First-principles data

r2SCAN meta-GGA predicts that a hole trapped by its own lattice distortion in rutile SnO2 (space group P4_2/mnm) has a trapping energy of 0.19 eV, a level above valence band of 1.10 eV, a distortion energy of 0.91 eV and a hopping barrier of 0.13 eV.
r²SCAN+rVV10 gives a small electron polaron in alpha-BeCl2 (space group Ibam) a trapping energy of 0.83 eV, a level below conduction band of 4.01 eV and a distortion energy of 3.18 eV.
r²SCAN+rVV10 predicts that a small electron polaron in indium aluminum arsenide (In2AlAs3) (space group I-4m2) (remark: no self-trapped carrier was found) has a trapping energy of 0.00 eV.
r2SCAN meta-GGA predicts that a small electron polaron in silver zinc indium sulfide (Ag2ZnIn2S5) (space group Cm) (remark: no self-trapped carrier was found) has a trapping energy of 0.00 eV.